DFT-HSE06 predicts that oxygen vacancy with 2 incorporated hydrogen atoms near the interface of monoclinic HfO<sub>2</sub>(001) on amorphous SiO<sub>2</sub> (1.5 Å into the monoclinic HfO2 from interface 1) (remark: one site in one model; the passivant doesn't stay bonded at the defect; includes a wider rearrangement of the stack; its depth differs with its charge; not checked against measurements) has a binding energy (positive if bound) relative to 2 separate atoms of interstitial H 4.7 Å into the monoclinic HfO2 (Fermi level at the VBM of monoclinic HfO2) of 0.80 eV.